Computed values

Q: What does hybrid DFT (HSE06) give for the S_{Si}–Va_{Si} pair in diamond cubic silicon [Fd-3m, #227] (most stable configuration of each charge state) (remark: the spin is unsure; it may have changed its form)?
A: The transition level above the valence band top at -2% biaxial strain in the (001) plane in the most favourable orientation (+1/0) is 0.396 eV and the transition level above the valence band top at -1% strain under uniaxial stress along [110] in the most favourable orientation (+1/0) is 0.479 eV.